crystal, system, method, remark, "adsorption energy before reaction, E(adsorbed) − E(separated) [eV]", "reaction energy with the separated reactants as the zero of energy, to the product [eV]"
"hydrogen-passivated (2×1) reconstruction of the silicon (001) surface, outside the reaction site", "reaction Si2H6(g) → Si2H5* + H* (dissociative adsorption) at neighbouring atoms of two dimers in one row (bare Si and bare Si), 2.36 nm² surface cell", RPBE//r²SCAN+rVV10, not checked against measurements, 0.11, -1.94